Calculations on GaAsO4 (I41md) with r²SCAN yield a shear modulus of 115 GPa and a Young's modulus of 292 GPa.
With the study of doping limits (r2SCAN+rVV10, against HSE06's band edges), we obtain for Hg5Cd11P32 (P1) a p-type doping limit above the valence-band top of -0.63 eV and a n-type doping limit below the conduction-band bottom of 0.15 eV.
Calculations on LiTiTa3N5 (C2/m) with r²SCAN yield a calculated band gap of 0.00 eV.
With a fit to the RPA's screening (on r2SCAN's bands), we obtain for AlAsO4 (Cmmm) an inverse range of the screening of 1.51 Å⁻¹.
With r²SCAN, we obtain for Y2ON (R-3m) a magnetic moment of 0.00 μB per atom.
With r²SCAN, we obtain for ScCu (Pnma) a magnetic moment of 0.00 μB per atom.
With r2SCAN+U, we obtain for Ni5Al2O8 (C2/m) a largest atomic moment of 1.73 μB, a magnetisation of 0.17 T and a lead of parallel spins over the best other order of -90 meV per magnetic atom.
With r2SCAN+rVV10, we obtain for In4Sb3P (Pmm2) a volume of 32.1 Å³ per atom.
With r2SCAN+U, we obtain for Ni9Co2O12 (C2/m) a shear modulus of 105 GPa and a Young's modulus of 268 GPa.
With GGA-PBEsol, we obtain for Y4Hf6Ga2N5 (C2/m) a shear modulus of 93 GPa and a Young's modulus of 230 GPa.
With r²SCAN, we obtain for Sc2Pt2SnSb (P-4m2) a volume of 21.5 Å³ per atom.
Calculations on RbLa2InGeTe2 (P63/mmc) with r2SCAN+rVV10 yield a magnetic moment of 0.00 μB per atom.
Calculations on Ti5AlBi (I4/mmm) with r²SCAN yield a formation energy of -0.24 eV per atom.
Calculations on Ce3Ni3Sb4 (I-43d) with r²SCAN yield a density of 8.40 g/cm³, an energy above competing phases of -29 meV/atom and a cohesive energy of 4.55 eV/atom.
Calculations on interstitial H in Cu2SiSe3 (Imm2) with r2SCAN, against HSE06's band edges yield a defect's donor level, below the conduction-band bottom of 0.34 eV, a defect's acceptor level, above the valence-band top of 0.18 eV, a defect's deepest level, from the nearer band edge of 0.18 eV and a formation energy of interstitial H⁺ at the valence-band top of 1.49 eV.
With r2SCAN+rVV10, we obtain for PrRhTe (F-43m) (remark: 4f levels left out) a calculated band gap of 0.94 eV.
With r²SCAN, we obtain for a (0 0 1)-oriented surface of Hf6AgC4S4 (P2/m) a work function of 3.95 eV.
With HSE06, we obtain for CsSc3Ta2W2O16 (P2/c) a magnetic moment of 0.00 μB per atom.
With r²SCAN, we obtain for H_i in PtSn4 (Ccce) a binding energy of one added H atom of -0.68 eV, a volume that one added H atom takes up of 7.4 Å³ and a change of the cell's net moment with one H atom added of 0.00 μB.
Calculations on NaTi5O4 (P-3m1) (compare: mixture) with RPBE against the same mixture relaxed again yield an energy in RPBE above the mixture of its competing phases of 22 meV per atom.
Calculations on WFeGe (F-43m) with r²SCAN yield a density of 11.88 g/cm³, an energy above competing phases of 75 meV/atom and a cohesive energy of 5.46 eV/atom.
With GGA-PBEsol, we obtain for Ba3Ge4 (P42/mnm) a magnetic moment of 0.00 μB per atom.
Calculations on K2Pb2(SO4)3 (I213) with HSE06 yield a calculated band gap of 5.93 eV.
Calculations on Sc2Fe2RuAl (C2/m) with r²SCAN yield a density of 5.79 g/cm³, an energy above competing phases of 37 meV/atom, a cohesive energy of 4.94 eV/atom and a states at Fermi level of 0.68 per eV per atom.